Calculated properties

compound	system	method	remark	ΔE relative to on-surface O [eV]
interstitial O in the subsurface of Co/Si-terminated CoSi(100)	most favorable subsurface site in the 2.15–4.3 Å depth range for the most weakly adsorbed atom at a coverage of 5.1 O atoms per nm² (4 per supercell), the rest left on the surface	rev-vdW-DF2	this method missed its lab check on pure metals	2.80
subsurface O interstitial at the Sc-terminated ScSi(010) surface	axes c < a < b, the most weakly bound atom of an adsorbed layer of 5.2 O atoms/nm² (3 per cell), with the others left on the surface, most stable site up to 2.15 Å deep	BEEF-vdW on rescaled rev-vdW-DF2 geometries	the same calculation in rev-vdW-DF2 missed its lab check on pure metals	0.50
subsurface interstitial O under the Si/Ti-terminated Ti5Si3(0001) surface	the most weakly bound atom of an adsorbed layer of 4.2 O atoms/nm² (2 per cell), with the others left on the surface, most stable site 2.15 to 4.3 Å deep	BEEF-vdW on rescaled rev-vdW-DF2 geometries	the same calculation in rev-vdW-DF2 missed its lab check on pure metals; run without spin, though it may be magnetic	-2.14
subsurface O interstitial at the Si-terminated (112) surface of tetragonal MoSi₂	most favorable subsurface site in the 2.15–4.3 Å depth range for the most weakly adsorbed atom at a coverage of 9.7 O atoms per nm² (8 per supercell), the rest left on the surface	BEEF-vdW on rescaled rev-vdW-DF2 geometries	the same calculation in rev-vdW-DF2 missed its lab check on pure metals; the layer reconstructs the surface, and other reconstructions may be lower; reference state: metastable, as a structure with another adatom moved lies lower	3.83
O absorbed interstitially below the ferromagnetic Ni(111) surface	weakest-bound of 2 O_ads per cell (4.2 nm⁻²) taken to its lowest-energy O_sub site ≤ 2.15 Å deep, the rest remaining O_ads	RPBE on rescaled rev-vdW-DF2 geometries	the same calculation in rev-vdW-DF2 missed its lab check on pure metals	2.52